Computed values

We ran HISS on a Ru atom occupying a Ti lattice site in rutile TiO2 (space group No. 136) (spin-polarized, total moment 1 μB at charge state -1 and 0 μB at charge state -2) (remark: depends on the cell's size; such barriers missed their lab check, and real ones can be far lower) and found that its classical barrier to electron trapping by the defect in charge state -1, from configuration-coordinate curves is 0.00 eV and its Marcus activation energy for electron capture by the defect in charge state -1 is 0.00 eV.
When a Ge atom occupying a P lattice site in zinc blende GaP (spin-polarized, total moment 1 μB at charge state 0 and 0 μB at charge state -1) is calculated with hybrid DFT (HSE06) (remark: from an extrapolated curve; such barriers missed their lab check, and real ones can be far lower), the classical barrier to electron trapping by the defect in charge state 0, from configuration-coordinate curves is 2.15 eV, the classical barrier for hole capture at charge state -1 (configuration-coordinate diagram) is 0.03 eV and the E_b (Marcus), hole capture, q = -1 is 0.01 eV.
We ran hybrid DFT (HSE06) on a C atom occupying an O lattice site paired with an As atom occupying a Si lattice site in α-quartz SiO2 (space group No. 154) (spin-polarized, total moment 0 μB at charge state +1 and 1 μB at charge state 0) (remark: it has rearranged away from the named sites; the same atoms are lower as another defect; such barriers missed their lab check, and real ones can be far lower) and found that its classical barrier to electron trapping by the defect in charge state +1, from configuration-coordinate curves is 2.49 eV, its Marcus activation energy for electron capture by the defect in charge state +1 is 2.02 eV, its classical barrier for hole capture at charge state 0 (configuration-coordinate diagram) is 0.55 eV and its E_b (Marcus), hole capture, q = 0 is 0.43 eV.
When Pb on Ga's site in β-Ga2O3 (space group C2/m) (on the Ga site with 6 O neighbours at a mean 2.00 Å, net spin 1 μB at charge 0 and 0 μB at charge -1) is calculated with HISS (remark: one charge is never the lowest (negative U); the host also self-traps holes; such barriers missed their lab check, and real ones can be far lower), the classical barrier for hole capture at charge state -1 (configuration-coordinate diagram) is 1.99 eV and the E_b (Marcus), hole capture, q = -1 is 1.51 eV.
We ran hybrid DFT (HSE06) on Hf on In's site next to interstitial F in InGaZnO4 (space group P2/m) (with its cations ordered, on the In site with 6 O neighbours at a mean 2.19 Å, net spin 1 μB at charge +1 and 0 μB at charge 0, in a metastable form at charge +1) (remark: such barriers missed their lab check, and real ones can be far lower) and found that its classical barrier to electron trapping by the defect in charge state +1, from configuration-coordinate curves is 0.08 eV.
We ran DFT (r2SCAN) on a Mn atom occupying a Ga lattice site paired with a Ca atom occupying a Ga lattice site in wurtzite GaN (spin-polarized, total moment 3 μB at charge state 0 and 4 μB at charge state -1) (remark: from an extrapolated curve; such barriers missed their lab check, and real ones can be far lower) and found that its classical barrier for hole capture at charge state -1 (configuration-coordinate diagram) is 0.34 eV.
We ran DD-r²SCAN on a Zn atom occupying a Sn lattice site in tetragonal rutile SnO2 (spin-polarized, total moment 1 μB at charge state -1 and 0 μB at charge state -2) (remark: the carrier changes its orbital on the way; from an extrapolated curve; such barriers missed their lab check, and real ones can be far lower) and found that its classical barrier for hole capture at charge state -2 (configuration-coordinate diagram) is 0.09 eV.
We ran hybrid DFT (HSE06) on an As atom occupying an O lattice site in monoclinic ZrO2 (space group No. 14) (on O bonded to 3 Zr at 2.09 Å on average, magnetization 0 μB per cell at charge +7 and 1 μB per cell at charge +6) (remark: it has rearranged away from the named sites; one charge is never the lowest (negative U); an unsure charge correction; the carrier changes its orbital on the way; one vibration describes it poorly; the host also self-traps holes; such barriers missed their lab check, and real ones can be far lower) and found that its classical barrier for hole capture at charge state +6 (configuration-coordinate diagram) is 0.01 eV and its E_b (Marcus), hole capture, q = +6 is 0.01 eV.
When a Ge atom occupying a La lattice site in hexagonal La2O3 (space group No. 164) (spin-polarized, total moment 0 μB at charge state +1 and 1 μB at charge state 0) is calculated with HISS (remark: one charge is never the lowest (negative U); the carrier changes its orbital on the way; from an extrapolated curve; such barriers missed their lab check, and real ones can be far lower), the classical barrier to electron trapping by the defect in charge state +1, from configuration-coordinate curves is 0.10 eV and the Marcus activation energy for electron capture by the defect in charge state +1 is 0.11 eV.
When a Cl atom occupying an As lattice site in zinc blende GaAs (spin-polarized, total moment 0 μB at charge state +2 and 1 μB at charge state +1) is calculated with hybrid DFT (HSE06) (remark: one charge is never the lowest (negative U); such barriers missed their lab check, and real ones can be far lower), the classical barrier to electron trapping by the defect in charge state +2, from configuration-coordinate curves is 0.01 eV.
We ran HISS on Au on Si's site in 3C-SiC (space group F-43m) (net spin 2 μB at charge -1 and 1 μB at charge -2) (remark: the spin is unsure; such barriers missed their lab check, and real ones can be far lower) and found that its classical barrier to electron trapping by the defect in charge state -1, from configuration-coordinate curves is 0.00 eV and its Marcus activation energy for electron capture by the defect in charge state -1 is 0.00 eV.
We ran HISS on a Fe atom occupying a Hf lattice site in HfSiO4 (space group No. 141) (spin-polarized, total moment 6 μB at charge state 0 and 5 μB at charge state -1) (remark: the spin is unsure; from an extrapolated curve; such barriers missed their lab check, and real ones can be far lower) and found that its classical barrier for hole capture at charge state -1 (configuration-coordinate diagram) is 0.02 eV and its E_b (Marcus), hole capture, q = -1 is 0.02 eV.
We ran DFT (r2SCAN) on a H interstitial defect paired with a Ca atom occupying an Al lattice site in wurtzite AlN (spin-polarized, total moment 1 μB at charge state +1 and 0 μB at charge state 0) (remark: such barriers missed their lab check, and real ones can be far lower) and found that its classical barrier for hole capture at charge state 0 (configuration-coordinate diagram) is 0.10 eV.
When a Sn atom occupying a Zn lattice site in B4 ZnO (spin-polarized, total moment 0 μB at charge state +2 and 1 μB at charge state +1) is calculated with DD-r²SCAN (remark: from an extrapolated curve; such barriers missed their lab check, and real ones can be far lower), the classical barrier to electron trapping by the defect in charge state +2, from configuration-coordinate curves is 0.01 eV and the Marcus activation energy for electron capture by the defect in charge state +2 is 0.00 eV.
We ran DD-r²SCAN on Li on Mg's site in MgO (space group Fm-3m) (net spin 1 μB at charge 0 and 0 μB at charge -1) (remark: from an extrapolated curve; such barriers missed their lab check, and real ones can be far lower) and found that its classical barrier for hole capture at charge state -1 (configuration-coordinate diagram) is 0.00 eV and its E_b (Marcus), hole capture, q = -1 is 0.00 eV.
When Ag on In's site in bixbyite In2O3 (space group Ia-3) (on the In site with 6 O neighbours at a mean 2.19 Å, net spin 0 μB at charge 0 and 1 μB at charge -1) is calculated with hybrid DFT (HSE06) (remark: such barriers missed their lab check, and real ones can be far lower), the classical barrier to electron trapping by the defect in charge state 0, from configuration-coordinate curves is 0.03 eV and the Marcus activation energy for electron capture by the defect in charge state 0 is 0.03 eV.
When Al on Si's site next to interstitial C in diamond cubic Si (space group Fd-3m) (net spin 1 μB at charge 0 and 0 μB at charge -1, in a metastable form at charge -1) is calculated with hybrid DFT (HSE06) (remark: such barriers missed their lab check, and real ones can be far lower), the classical barrier to electron trapping by the defect in charge state 0, from configuration-coordinate curves is 0.05 eV, the Marcus activation energy for electron capture by the defect in charge state 0 is 0.04 eV and the E_b (Marcus), hole capture, q = -1 is 1.76 eV.
When the Zr vacancy paired with the O vacancy in ordered Hf0.5Zr0.5O2 (space group No. 7) (O site, 1 Hf + 2 Zr neighbours at a mean 2.11 Å, net moment 1 μB at charge +1 and 0 μB at charge 0, metastable form at charge +1) is calculated with DD-r²SCAN (remark: the carrier changes its orbital on the way; such barriers missed their lab check, and real ones can be far lower), the classical barrier to electron trapping by the defect in charge state +1, from configuration-coordinate curves is 2.19 eV and the Marcus activation energy for electron capture by the defect in charge state +1 is 2.45 eV.
When a Li interstitial defect paired with a lattice vacancy in diamond-cubic Ge (spin-polarized, total moment 1 μB at charge state -2 and 0 μB at charge state -3) is calculated with hybrid DFT (HSE06) (remark: from an extrapolated curve; such barriers missed their lab check, and real ones can be far lower), the classical barrier to electron trapping by the defect in charge state -2, from configuration-coordinate curves is 0.00 eV.
When a N atom occupying an O lattice site in Cu2O (space group No. 224) (spin-polarized, total moment 1 μB at charge state 0 and 0 μB at charge state -1) is calculated with hybrid DFT (HSE06) (remark: from an extrapolated curve; such barriers missed their lab check, and real ones can be far lower), the classical barrier for hole capture at charge state -1 (configuration-coordinate diagram) is 1.14 eV.
When a Zn atom occupying a B lattice site in BN (space group No. 216) (spin-polarized, total moment 2 μB at charge state +1 and 1 μB at charge state 0) is calculated with hybrid DFT (HSE06) (remark: such barriers missed their lab check, and real ones can be far lower), the classical barrier for hole capture at charge state 0 (configuration-coordinate diagram) is 0.02 eV and the E_b (Marcus), hole capture, q = 0 is 0.02 eV.
We ran DD-r²SCAN on Cr on Si's site in Si2N2O (space group Cmc21) (net spin 2 μB at charge 0 and 3 μB at charge -1) (remark: from an extrapolated curve; such barriers missed their lab check, and real ones can be far lower) and found that its classical barrier to electron trapping by the defect in charge state 0, from configuration-coordinate curves is 2.03 eV and its classical barrier for hole capture at charge state -1 (configuration-coordinate diagram) is 1.51 eV.
When a Be atom occupying an Al lattice site in alpha-Al2O3 (spin-polarized, total moment 2 μB at charge state +1 and 1 μB at charge state 0) is calculated with hybrid DFT (HSE06) (remark: from an extrapolated curve; such barriers missed their lab check, and real ones can be far lower), the classical barrier for hole capture at charge state 0 (configuration-coordinate diagram) is 0.03 eV and the E_b (Marcus), hole capture, q = 0 is 0.03 eV.
We ran hybrid DFT (HSE06) on a C atom occupying a Si lattice site paired with a C atom occupying a Si lattice site in β-Si3N4 (space group No. 176) (net magnetization 1 μB (q = +1), 0 μB (q = 0), metastable geometry for q = +1) (remark: the pair isn't bound at some charges; such barriers missed their lab check, and real ones can be far lower) and found that its classical barrier for hole capture at charge state 0 (configuration-coordinate diagram) is 0.00 eV and its E_b (Marcus), hole capture, q = 0 is 0.01 eV.
When Lu on Hf's site next to Lu on Hf's site in monoclinic HfO2 (space group P21/c) (net spin 1 μB at charge -1 and 0 μB at charge -2, in a metastable form at charge -2) is calculated with HISS (remark: one charge is never the lowest (negative U); the pair isn't bound at some charges; the host also self-traps holes; from an extrapolated curve; such barriers missed their lab check, and real ones can be far lower), the classical barrier for hole capture at charge state -2 (configuration-coordinate diagram) is 0.01 eV.
We ran hybrid DFT (HSE06) on a N atom occupying a S lattice site in 2H-WS2 (spin-polarized, total moment 1 μB at charge state 0 and 0 μB at charge state -1) (remark: from an extrapolated curve; such barriers missed their lab check, and real ones can be far lower) and found that its classical barrier for hole capture at charge state -1 (configuration-coordinate diagram) is 0.42 eV.
When Se on C's site in C (space group Fd-3m) (net spin 1 μB at charge -1 and 0 μB at charge -2, in a metastable form at charge -1) is calculated with DFT (r2SCAN) (remark: such barriers missed their lab check, and real ones can be far lower), the classical barrier to electron trapping by the defect in charge state -1, from configuration-coordinate curves is 0.19 eV and the Marcus activation energy for electron capture by the defect in charge state -1 is 0.14 eV.
When Rh on Ga's site in CuAu-I ordered InGaAs2 (space group P-4m2) (net spin 1 μB at charge +1 and 2 μB at charge 0) is calculated with DFT (r2SCAN) (remark: the spin is unsure; from an extrapolated curve; such barriers missed their lab check, and real ones can be far lower), the classical barrier for hole capture at charge state 0 (configuration-coordinate diagram) is 0.03 eV.
We ran DFT (r2SCAN) on Os on Ti's site in tetragonal SrTiO3 (space group I4/mcm) (net spin 2 μB at charge 0 and 1 μB at charge -1) (remark: the carrier changes its orbital on the way; depends on the cell's size; may include a distortion of the host itself; from an extrapolated curve; such barriers missed their lab check, and real ones can be far lower) and found that its classical barrier for hole capture at charge state -1 (configuration-coordinate diagram) is 1.12 eV.
When the Be vacancy in wurtzite BeO (space group No. 186) (spin-polarized, total moment 3 μB at charge state +1 and 2 μB at charge state 0) is calculated with HISS (remark: the carrier changes its orbital on the way; the carrier moves to other atoms on the way, and a lower barrier may exist; such barriers missed their lab check, and real ones can be far lower), the classical barrier for hole capture at charge state 0 (configuration-coordinate diagram) is 0.07 eV and the E_b (Marcus), hole capture, q = 0 is 0.03 eV.